When an O atom (bonded to 1 In and 2 Ga at 1.82 to 2.35 Å) in amorphous InGaZnO4 of low density (4.75 g/cm³) (defect-free, quenched sample 8) is calculated with HSE06 on r2SCAN geometries (remark: such values missed their lab check; a learned potential made the glass), the nuclear quadrupole coupling constant C_Q of ¹⁷O is 4.96 MHz.